sublimation of 1/4 mol of solid W4Cl16S4 to give 1 mol of gaseous WCl4S, molecular crystal in the P21/c structure, primitive cell of 2 formula units by r2SCAN-D4//rev-vdW-DF2 (remark: the same calculation in rev-vdW-DF2 missed its lab check on differences between like compounds) => static sublimation energy without vibrational contributions 74.7 kJ/mol, enthalpy of sublimation at 298 K 69.7 kJ/mol
gas-phase dissociative ionization e⁻ + AlBr3(NHMe2) → AlBr2(NHMe2) + Br⁺ + 2 e⁻ by ωB97M-V//ωB97X-D3(BJ) (remark: not checked against measurements) => reaction threshold energy from thermochemistry at 0 K 16.36 eV
gaseous TaF5, name: tantalum pentafluoride by ωB97M-V//ωB97X-D3(BJ) (remark: not checked against measurements) => first vertical ionization energy 15.13 eV, adiabatic ionization energy (AIE) 13.36 eV, vertical electron affinity (VEA) 0.40 eV, electron affinity (adiabatic) 1.20 eV, vertical detachment energy of the anion 2.57 eV
amorphous MoO3 surface bearing 4.1 OH groups per square nanometer, a model of the native oxide on Mo metal, reaction O-[C6H11]* + MoCl5 → O-MoCl4* + [C6H11]Cl at a full inhibitor layer of 3-hexyne (bound by hexyne + H* → C6H11*; 2.7 per nm²), less one molecule per cell,, 1.46 nm² of surface per supercell by optB88-vdW//r2SCAN+rVV10 (remark: not checked against measurements; from a constrained structure, not a true saddle; one patch of a glass that a learned potential made) => ΔE‡ relative to the separated reactants 0.93 eV, reaction barrier from the adsorbed state 1.98 eV
amorphous Si3N4 with 4.3 NH2 and 4.3 NH per nm², Cl atom (bonded to Si; accepting an H bond from N; one of 2 alike) of intact adsorbed SiCl4, coverage 0.86 per nm² by r2SCAN+rVV10 (remark: one small patch, and a learned potential made the glass; the surface is metastable, as it has a lower form; a bond of the surface opens) => d(Cl–Si) 2.08 Å, acceptor···H separation in the H bond accepted from N–H 2.57 Å, z coordinate relative to the highest non-hydrogen atom of the slab without adsorbate 1.2 Å
amorphous form of Ga2O3, Ga atom (bonded to 4 O; 3.45 Å from the defect) at an O vacancy holding one H (charge -1; as H on metal; the missing O was bonded to 3 Ga; nearest metals Ga at 1.5 Å, Ga at 1.7 Å, Ga at 2.2 Å, Ga at 2.9 Å and Ga at 3.4 Å) by DFT-r2SCAN (remark: such values missed their lab check; a learned potential made the glass; metals trap two of the electrons, and in HSE06 such forms are almost never as stable as charge +1; includes a lasting rearrangement of the glass) => ⁷¹Ga C_Q -22.5 MHz, quadrupole asymmetry parameter η 0.12
reaction Ti(CH3)Cl3(g) + 4 Al(CH3)3(g) + 7/2 H2(g) → TiAl(s) + 3 Al(CH3)2Cl(g) + 7 CH4(g) by CCSD(T) with measured sublimation enthalpies and rev-vdW-DF2's formation energy of the solid => reaction enthalpy ΔH at T = 298 K -5.40 eV
bare Si(100) in the p(2×2) buckled-dimer reconstruction, C atom (in CH3Cl2Si; bonded to 3 H and Si) of reacted SiMeCl3 (split into CH3Cl2Si (on Si) and Cl (on Si)), adsorbed at a surface density of 0.85 × 10¹⁴ per cm² by PBEsol ΔSCF on r2SCAN+rVV10 geometries (remark: not checked against measurements; other products may be lower) => core-level C 1s binding-energy shift (relative to C bonded to 3 H and Si in gaseous SiMeCl3) -1.53 eV